crystal	space group	system	functional	magnetic moment [μB/atom]
Ti2ZrMoS8	P2/m, no. 10	same cell size and shape as Ti2ZrMoSe8	HSE06	0.2
Co4Ge	C2/c, no. 15	-	PBEsol	1.0